r²SCAN gives Au6Zn8Ga (R-3) a real part of the dielectric constant at a wavelength of 633 nm of -10 and an imaginary part of the dielectric function at 633 nm of 24.
r²SCAN gives ScMg3Cu4 (P4/mmm) a ħω_p of 6.10 eV, an rms electron group velocity at EF of 7.17 ×10⁵ m/s, a ρλ of 9.85 ×10⁻¹⁶ Ω m², a smallest principal plasma frequency of 5.98 eV, a largest intraband plasma frequency of 6.32 eV and a resistivity–mean free path product along the best axis of 8.84 ×10⁻¹⁶ Ω m².
r²SCAN predicts that epsilon-thulium(III) sulfide has an electron effective mass in the ab plane of 0.84 m_0 and an effective mass of electrons along the crystallographic c axis of 1.7 m_0.
r²SCAN predicts that NaBiMoO4(SO4) (I-4) has an electron effective mass in the ab plane of 1.7 m_0 and an effective mass of electrons along the crystallographic c axis of 1.9 m_0.